Calculated properties

- RuMn2Ba3O9 [#166], (11-20) face, slab: large: the study of adsorption in HSE06 (starting from r2SCAN's structures) ΔE_ads(OH) at the HSE06 level -0.457 eV
- low-temperature orthorhombic NiLa2O4, (100) face: the study of adsorption in HSE06 (starting from r2SCAN's structures) ΔE_ads(OH) at the HSE06 level 0.23 eV
- Pd7Se4 [#18], (001) face: the study of adsorption in HSE06 (starting from r2SCAN's structures) ΔE_ads(OH) at the HSE06 level 1.20 eV
- SrMo2O12As2 [#14], (010) face: the study of adsorption in HSE06 (starting from r2SCAN's structures) ΔE_ads(OH) at the HSE06 level 2.01 eV
- wolframite WNiO4, (010) face: the study of adsorption in HSE06 (starting from r2SCAN's structures) ΔE_ads(OH) at the HSE06 level 2.11 eV
- U3LiO8 [#38], (010) face: the study of adsorption in HSE06 (starting from r2SCAN's structures) ΔE_ads(OH) at the HSE06 level -0.32 eV
- NbLa3O7 [#63], (101) face: the study of adsorption in HSE06 (starting from r2SCAN's structures) ΔE_ads(OH) at the HSE06 level 1.11 eV
- CaV2O6 [C2/m], (20-1) surface: the study of adsorption in HSE06 (starting from r2SCAN's structures) ΔE_ads(OH) at the HSE06 level 2.38 eV
- ZnSiO3 [#67], (010) face: the study of adsorption in HSE06 (starting from r2SCAN's structures) ΔE_ads(OH) at the HSE06 level 2.33 eV
- Cu2Pd3Se4 [P21/c], (12-1) surface: the study of adsorption in HSE06 (starting from r2SCAN's structures) ΔE_ads(OH) at the HSE06 level 0.12 eV, HSE06-calculated oxygen adsorption energy ΔE_O 2.14 eV, HSE06 adsorption energy of O relative to that of OH 2.02 eV
- orthorhombic LaScO3 [Pnma], (100) surface: the study of adsorption in HSE06 (starting from r2SCAN's structures) ΔE_ads(OH) at the HSE06 level 1.11 eV
- PrMg2Au4 [I4/mmm], (110) surface: the study of adsorption in HSE06 (starting from r2SCAN's structures) ΔE_ads(OH) at the HSE06 level -1.01 eV, HSE06-calculated oxygen adsorption energy ΔE_O 0.05 eV, HSE06 adsorption energy of O relative to that of OH 1.06 eV